DFT results

CH<sub>2</sub>CCHC(CH<sub>2</sub>)OH/Mo(111) by detailed balance with unit sticking on RPBE//rev-vdW-DF2 (remark: the same calculation in rev-vdW-DF2 missed its lab check on binding energies) => desorption rate constant at 200 °C, log10(k/s⁻¹) -4.2, desorption rate constant at 300 °C, log10(k/s⁻¹) -0.1, desorption rate constant at 400 °C, log10(k/s⁻¹) 2.9
cyclo-CH<sub>2</sub>CH<sub>2</sub>CH<sub>2</sub>CH<sub>2</sub>CHCH adsorbed on Ir(111) by detailed balance with unit sticking on optB88-vdW//rev-vdW-DF2 (remark: the same calculation in rev-vdW-DF2 missed its lab check on binding energies) => desorption rate constant at 200 °C, log10(k/s⁻¹) 4.1, desorption rate constant at 300 °C, log10(k/s⁻¹) 6.5, desorption rate constant at 400 °C, log10(k/s⁻¹) 8.1
HCN adsorbed on Si-terminated HfSi(210) (axes b < c < a) by detailed balance with unit sticking on r2SCAN+rVV10//rev-vdW-DF2 (remark: the same calculation in rev-vdW-DF2 missed its lab check on binding energies) => desorption rate constant at 200 °C, log10(k/s⁻¹) -3.2, desorption rate constant at 300 °C, log10(k/s⁻¹) 0.4, desorption rate constant at 400 °C, log10(k/s⁻¹) 2.8
SiI<sub>2</sub> on the Co/Si-terminated (110) surface of CoSi<sub>2</sub> by detailed balance with unit sticking on r2SCAN+rVV10//rev-vdW-DF2 (remark: the same calculation in rev-vdW-DF2 missed its lab check on binding energies; an adsorbate has partly split) => desorption rate constant at 200 °C, log10(k/s⁻¹) -13.8, desorption rate constant at 300 °C, log10(k/s⁻¹) -8.5, desorption rate constant at 400 °C, log10(k/s⁻¹) -4.7